First-principles data

[DFT-PBEsol] PNO (I212121), -2% biaxial strain in the (010) plane: mean atomic volume = 12.1 A^3/atom